Computed values

[HSE] barium monosulfide (P63/mmc): lattice constant a = 4.394 Å, lattice constant c = 7.730 Å, density = 4.352 g/cm³, mean distance to the nearest neighbour = 3.189 Å, mean distance from S to its 6 nearest neighbours = 3.189 Å [experiment: BaS (phase not stated): density = 4.25 g/cm³ (cubic)]
[GGA-PBEsol] IrCo(11-20) (P-6m2), 4.0 Å thick layer: density of states within about 0.2 eV of the Fermi level = 1.536 states/eV per atom, spin polarisation near the Fermi level = -40.29 %, largest spin moment on one atom = 1.818 μB
[vdW-DF3-opt2] Y2SnN (P63/mmc) (remark: doubtful: it includes the strain energy of another functional's geometry): energy of formation = -1.34 eV per atom
[PBEsol+DMFT] CoTeI (P21/m): largest lasting moment of a d shell in the paramagnet = 0.011 μB, largest instantaneous moment of a d shell = 1.349 μB
[EAM (force field)] Zr2AuAg (I4/mmm): elastic constant C44 = 45.30 GPa, Poisson's ratio (Hill average) = 0.402, longitudinal speed of sound in a polycrystal = 4.041 km/s, transverse speed of sound in a polycrystal = 1.635 km/s, elastic Debye temperature = 200.7 K
[HSE12s] pyrochlore Y2V2O7, Ge_V, 1 in every 8 substituted: net spin moment of the cell = 7 μB, largest spin moment on one atom = 0.899 μB
[LDA] Ca2SiGeO6 (Fm-3m): bulk modulus = 229 GPa
[GGA-PBEsol] ScTiCu4GaAl (P4/mmm), Sn_Al, 1 in every 4 substituted: substitution energy = 0.62 eV
[N12] Hf3Co2Au3 (P-62m) (remark: doubtful: it includes the strain energy of another functional's geometry): energy of formation = -0.51 eV per atom
[r2SCAN+SOC] SrNi10Au2B6 (P1), distant pair (remark: doubtful: it includes the strain energy of another functional's geometry): interaction energy of the pair (negative for attraction) = 0.008 eV
[GGA-PBEsol] Ti12Hf3In (Imm2): energy of formation = -0.01 eV per atom
[MACE-MPA-0 (machine-learned potential)] NbMoB2 (Amm2), Nb-site vanadium, 1 in every 7 substituted: substitution energy = 0.11 eV